Q: What does DFT (PBE) give for a (100)-oriented tetragonal intermetallic PdZnAl$_4$ surface [I422, no. 97] (9.3 Å film)?
A: The surface energy is 1.00 J/m2.

Q: What does DFT (PBE) give for a (001)-oriented alpha-magnesium hydride surface (15.0 Å film)?
A: The surface energy is 0.69 J/m2.